Formula  Symmetry  Case  Functional  Remark  Result
anatase TiO2  I41/amd  Co_Ti defect, charge -1, spin 2, about Cs symmetry, nucleus: O with 2 Ti at 1.87 to 1.94 Å and 1 Co at 2.02 Å, 2.02 Å from the atom with the most spin  r2SCAN on HSE06 geometries  in a test radical the isotropic part was over 25% off the all-electron value  isotropic ¹⁷O HFCC -17.5 MHz; ¹⁷O dipolar hyperfine coupling T (A∥ = a_iso + 2T) -3.17 MHz
theta-Al2O3  -  Mg_Al–Si_Al complex, charge +1, spin 1/2, on the Al site with 4 O at a mean 1.77 Å and the Al site with 6 O at a mean 1.93 Å, about C1 symmetry, nucleus: O with 3 Al at 1.76 to 1.89 Å, 2.96 Å from the atom with the most spin  DD-PBE0 on HSE06 geometries  HSE06, which gave the structure, may spread the hole too far  isotropic ¹⁷O HFCC -4.96 MHz; ¹⁷O dipolar hyperfine coupling T (A∥ = a_iso + 2T) -4.45 MHz; electric quadrupole interaction constant eQV_zz/h of O-17 2.64 MHz; atomic spin population (Voronoi partitioning) 0.022 electrons
magnesium oxide (MgO)  -  Au_Mg defect, charge +1, spin 1, about Oh symmetry, nucleus: O with 5 Mg at 2.09 to 2.14 Å and 1 Au at 2.17 Å, 2.17 Å from the atom with the most spin, mean of 6 alike  PBEsol on HSE06 geometries  -  isotropic ¹⁷O HFCC -29.9 MHz; ¹⁷O dipolar hyperfine coupling T (A∥ = a_iso + 2T) -14.2 MHz; electric quadrupole interaction constant eQV_zz/h of O-17 -4.81 MHz; atomic spin population (Voronoi partitioning) 0.170 electrons
HfZrO4  Pc  Cr on Hf's site, polar orthorhombic phase, Hf and Zr in alternate (001) planes, charge -1, spin 3/2, about C1 symmetry, nucleus: O with 1 Cr at 2.05 Å, 1 Zr at 2.12 Å and 1 Hf at 2.13 Å, 2.05 Å from the atom with the most spin  r2SCAN on HSE06 geometries  in a test radical the isotropic part was over 25% off the all-electron value  isotropic ¹⁷O HFCC 1.07 MHz; ¹⁷O dipolar hyperfine coupling T (A∥ = a_iso + 2T) 1.21 MHz